Simulation summary

Cd3ZnTe2Se2 (Cmm2) | GGA-PBEsol | hole effective mass (harmonic mean over directions) 0.152 m₀
ordered Al₁.₅Ga₀.₅O₃ (R3), under biaxial strain of +2% in the (0001) plane | PBE+D2 (remark: doubtful) | hole effective mass (harmonic mean over directions) 1.021 m₀
ordered CaZr₀.₅Ti₀.₅O₃ (Amm2) | GGA-PBE | hole effective mass (harmonic mean over directions) 1.711 m₀
beta-Si₃N₄, under biaxial strain of +1% in the (10-10) plane, other dimensions fixed | GGA-PBEsol | hole effective mass (harmonic mean over directions) 0.999 m₀ | mean in-plane stress (negative in compression) 5.598 GPa
AuCu₇O₄ (P2/m) | GGA-PBEsol | hole effective mass (harmonic mean over directions) 0.329 m₀
CaNb₂O₆ (P4₂/mnm), under biaxial strain of -3.6% in the (001) plane | rSCAN | hole effective mass (harmonic mean over directions) 2.216 m₀
SrPbO₃ (I4/mcm) | LAK (remark: doubtful) | hole effective mass (harmonic mean over directions) 0.649 m₀
YScO₃ (P3m1) | LDA | hole effective mass (harmonic mean over directions) 0.888 m₀
ordered KI₀.₅Br₀.₅ (P4/mmm) | LAK | hole effective mass (harmonic mean over directions) 1.125 m₀
WS₃ (P-42₁m) | rev-vdW-DF2 | hole effective mass (harmonic mean over directions) 1.068 m₀
dolomite-type Mg₀.₅Cd₀.₅CO₃ (R-3) | GLLB-SC (remark: doubtful) | hole effective mass (harmonic mean over directions) 3.764 m₀
WSSe (P-6m2) | PBE+D3(BJ) | hole effective mass (harmonic mean over directions) 0.715 m₀
Pb₃ZrTi₂O₉ (Cmm2) | PBE+U | hole effective mass (harmonic mean over directions) 0.548 m₀
ordered Ba₁.₅Sr₀.₅ZrO₄ (Amm2) | WC (remark: doubtful) | hole effective mass (harmonic mean over directions) 1.796 m₀
MgTi₂P₂O₁₀ (P2₁/c), [010], [100] shear strain component = +1.5% | GGA-PBEsol | hole effective mass (harmonic mean over directions) 2.721 m₀ | strain energy per atom 0.591 meV atom⁻¹ | shear stress component 1.088 GPa
double perovskite Ba₂YNbO₆ | mBJ (remark: doubtful) | hole effective mass (harmonic mean over directions) 1.684 m₀
Ga₂Te₅ (I4/m) | rev-vdW-DF2 | hole effective mass (harmonic mean over directions) 0.322 m₀
Ca₄BiI₅ (I4/mmm) | PBE+D3(BJ) | hole effective mass (harmonic mean over directions) 0.519 m₀
In4TeSeS2, sheet, +1% uniaxial strain in its plane, at right angles to a shortest lattice vector | GLLB-SC | hole effective mass (harmonic mean over directions) 0.295 m₀
Cs2HgS2 (Pbam) | PBE+D3(BJ) | hole effective mass (harmonic mean over directions) 3.002 m₀
RbSnBr₃ (Pm-3m), under biaxial strain of +0.5% in the (111) plane | PBE+D3(BJ)+SOC (remark: doubtful: the gap is so narrow that the bands may be inverted) | hole effective mass (harmonic mean over directions) 0.048 m₀
PbZnSSe (P3m1) | GLLB-SC | hole effective mass (harmonic mean over directions) 0.385 m₀
Ga2InBN4 (Pm) | r²SCAN (remark: doubtful) | hole effective mass (harmonic mean over directions) 0.497 m₀
ordered Hf₀.₂₅Ti₀.₂₅Zr₀.₅S₂ (C222), under biaxial strain of +3% in the (100) plane | GFN1-xTB (tight binding) (remark: doubtful) | hole effective mass (harmonic mean over directions) 0.777 m₀